Within r2SCAN+U, olivine LiNiPO4(010) surface is found to have an ionization potential of 6.29 eV.